Computed values

Task: estimate the r2SCAN+rVV10 result for the etch step (*O)3Si(CH3) + HCl(g) → (*O)2SiCl(CH3) + *OH (HCl breaking the Si-O back bond) on α-cristobalite SiO2(101) with 4.9 single silanols per nm² (1.63 nm² cell) (remark: so low a frequency is only rough).
Answer: transition-state imaginary frequency ν‡ (lower limit) 131 cm-1

Q: What does r2SCAN+rVV10 give for the etch step (*Si)2(*SiH)SiF + HF(g) + H2O(g) → (*Si)2SiF2 + *SiH2 + H2O(g) (HF breaking the Si-Si dimer bond, with H2O as the proton's relay; doped with As; As in place of a subsurface Si, two bonds from the site) on (2×1)-reconstructed Si(100) surface with each dimer atom capped by a single H (cell area 1.18 nm²) (remark: a state is metallic, and so sensitive to the k-mesh; the saddle covers only part of the step)?
A: The transition-state imaginary frequency ν‡ (lower limit) is 394 cm-1.